Calculated properties

| compound | space group | theory | result |
|---|---|---|---|
| NaBC | P-6m2 | PET-OMAD-S (machine-learned potential) | bulk modulus 193 GPa |
| ordered PdIn₀.₅Al₀.₅ | P4/mmm | DFT-LDA | density of states within about 0.2 eV of the Fermi level 0.322 states/eV per atom |